{"compound": "TaSn3S4Se4", "space_group": "Pm", "method": "r2SCAN+D3(BJ)", "ΔHf [eV per atom]": -0.64}
{"compound": "Ba₂ZnBi₂", "space_group": "Cmc2₁, No. 36", "method": "r²SCAN", "remark": "doubtful: it includes the strain energy of another functional's geometry", "ΔHf [eV per atom]": -0.87}
{"compound": "Ba₂ZnO₃", "space_group": "C2/c, No. 15", "method": "r2SCAN-L", "remark": "doubtful: it includes the strain energy of another functional's geometry", "ΔHf [eV per atom]": -2.41}
{"compound": "SnGe3Si3C", "space_group": "Pm", "method": "SevenNet-l3i5 (machine-learned potential)", "ΔHf [eV per atom]": 0.27}